First-principles data

* Mo (Im-3m), step along [1-11] on the (110) surface, unreconstructed, one layer high: RPBE on rescaled PBEsol geometries (remark: not checked against measurements; not resolved from the numerical error) step-step repulsion coefficient A (in an energy per length of A/w² for terraces of width w) -95 meV Å
* adsorbate-free Cu (111) facet, C atom (bonded to H and 2 C, and to Cu of the surface; one of 4 alike) of intact adsorbed CpH, coverage 1.14 per nm²: r²SCAN ΔSCF on r²SCAN+rVV10 geometries (remark: not checked against measurements) core-level C 1s binding-energy shift (relative to C bonded to H and 2 C in gaseous CpH, 1.35 and 1.49 Å from its heavy neighbours, after adding the adsorbate-free surface's work function) -1.13 eV, initial-state part of the C 1s shift (relative to C bonded to H and 2 C in gaseous CpH, 1.35 and 1.49 Å from its heavy neighbours, after adding the adsorbate-free surface's work function) 2.05 eV, final-state (screening) part of the C 1s shift (relative to C bonded to H and 2 C in gaseous CpH, 1.35 and 1.49 Å from its heavy neighbours, after adding the adsorbate-free surface's work function) -3.18 eV